Calculated properties

YInS3 in Pnma by Hartree-Fock → calculated band gap Eg 8.9 eV
In3GaAl2P6 in P-4m2, tetragonal by GW (G0W0 from PBEsol) → calculated band gap Eg 2.0 eV
AlYSn2 in I4/mmm, tetragonal by MS-PBEl → calculated band gap Eg 0.0 eV
ZnSiPSb in Cc, -0.75% biaxial strain in the (001) plane by HISS+SOC → calculated band gap Eg 1.7 eV